We ran r2SCAN meta-GGA on Ti₄Zn₅Ga [C2/m] and found that its V_zz(Ga) is 9.15 ×10²¹ V/m², its asymmetry parameter of the electric field gradient at Ga is 0.67, its abs(C_Q) for Ga is 37.8 MHz and its highest NQR transition frequency for Ga is 20.3 MHz.